Simulation summary

When SiBr3 (R-3) is calculated with HSE06+D3, the lattice constant a is 6.793 Å, the lattice constant c is 22.04 Å, the density is 3.030 g/cm³, the mean distance to the nearest neighbour is 2.198 Å, the shortest distance from Br to its first shell of neighbours is 2.198 Å and the longest distance from Br to its first shell of neighbours is 2.198 Å.